Simulation summary

According to PBEsol+DMFT at 600 K with a fixed double counting, paramagnetic, cubic Cu3MoSe4 (P-43m) (double counting: fixed, kelvin: 600) has a DMFT gap in the paramagnetic phase of 0.0 eV, a ratio of the DMFT effective mass to the band mass of 1.34, a Sommerfeld parameter γ per f.u. in dynamical mean-field theory (DMFT) of 24.5 mJ/(mol K²), a largest screened local moment along one axis from paramagnetic DMFT of 0.60 μ_B and a maximum root-mean-square z component of the instantaneous local moment in DMFT of 1.84 μ_B.
According to r²SCAN, a (211)-oriented surface of tetragonal Re2Be (I4/mcm) has a surface energy γ of 3.6 J/m^2.
At the r²SCAN level, monoclinic Ca2LaSbO6 (P21) (no spin) shows a theoretical bandgap energy of 4.7 eV.
According to HSE06, tetragonal SrO2 (I4/mmm) has a theoretical bandgap energy of 4.7 eV.
According to r2SCAN+rVV10, monoclinic NaSn4S8 (C2/m) has an enthalpy of formation of -0.6 eV atom⁻¹.
According to r²SCAN, the (11-20) surface of Ba3Bi2O8 (R-3m) has a surface energy γ of 0.6 J/m^2.
At the r²SCAN level, Ti6PtIn (Fm-3m) (remark: the magnetic order is undecided) shows a maximum local magnetic moment of 0.59 μ_B, a magnetization of 0.00 T, a magnitude of the spin polarization at the Fermi level of 0.00 % and an energy of the lowest non-ferromagnetic order relative to the ferromagnetic state of -11 meV per magnetic atom.
At the r2SCAN+U level, FeIrO4 (Cmmm) shows a ρ of 8.14 g/cm^3, an E_compound − E_competing phases of -7 meV per atom and a density of states at the Fermi level of 0.10 per eV per atom.